Compound & Symmetry & Theory & Remark & Highest phonon wavenumber at q = 0 (without LO–TO splitting) [cm-1] \\
\hline
In$_{2}$Ag$_{3}$Bi$_{2}$ intermetallic & C2/m & PET-OMat-S (machine-learned potential) & without LO-TO splitting & 140 \\
Ti$_{2}$PdZn intermetallic & P4/mmm & MACE-MPA-0 (machine-learned potential) & without LO-TO splitting & 211 \\